Q: What does RPBE give for C interstitial at the asymmetric 86° (8 -9 1 5)/(4 -3 -1 -15) grain boundary in hcp Ru (site ranked 8 of 84 from the most stable by a learned potential, 0.97 solute atoms per nm²) (remark: not checked against measurements)?
A: The segregation energy E<sub>seg</sub>, referenced to the lowest-energy site in bulk Ru (negative means segregation is favorable) is -0.97 eV.